orthorhombic MgSc6Cu5 [Cmmm], neutral vacancy on the scandium sublattice (next to 6 Cu, 2 Mg and 6 Sc), 36-atom simulation cell by r2SCAN+D3(BJ) -> density of states within about 0.4 eV of the Fermi level 0.724 states/eV per atom
monoclinic Ag3Br3Cl2 [Cm] by r2SCAN+rVV10 -> density of states within about 0.4 eV of the Fermi level 0.426 states/eV per atom
TiCuSn4 [P4/mcc] by HSE -> density of states within about 0.4 eV of the Fermi level 0.505 states/eV per atom
orthorhombic Mg3La4 [Cmmm] by r2SCAN+SOC -> density of states within about 0.4 eV of the Fermi level 1.347 states/eV per atom
SrCa3Pd4P4 [Pmm2] by HISS -> density of states within about 0.4 eV of the Fermi level 0.318 states/eV per atom
tetragonal Ca2Pt3ZnSi4 [P-4m2], neutral zinc antisite on the silicon site (site 3 of 3), 40-atom simulation cell by GGA-PBEsol -> density of states within about 0.4 eV of the Fermi level 0.384 states/eV per atom
tetragonal CaLa9Y2 [P4/mmm], neutral vacancy on the lanthanum sublattice (site 1 of 4), 24-atom simulation cell by GGA-PBEsol -> density of states within about 0.4 eV of the Fermi level 1.490 states/eV per atom
tetragonal CuAl7 [P4/mmm], manganese dopant on a copper site, 1 in every 8 substituted by HSE -> density of states within about 0.4 eV of the Fermi level 0.314 states/eV per atom, spin polarisation near the Fermi level -0.76 %, largest spin moment on one atom 4.034 μB
Bi4SeS2 [R-3m], neutral Se vacancy, 28-atom cell by rMGGAC -> density of states within about 0.4 eV of the Fermi level 0.241 states/eV per atom
orthorhombic Zr2TaGe6 [C222] by MS-B86bl -> density of states within about 0.4 eV of the Fermi level 0.321 states/eV per atom
tetragonal NiAl2O4 [I4_1/amd], carbon dopant on an oxygen site, 1 in every 16 substituted by GGA-PBEsol -> density of states within about 0.4 eV of the Fermi level 0.315 states/eV per atom, spin polarisation near the Fermi level -65.93 %, net spin moment of the cell 5.917 μB, largest spin moment on one atom 1.538 μB
monoclinic Zr3GeSi [C2/m] by HSE -> density of states within about 0.4 eV of the Fermi level 0.592 states/eV per atom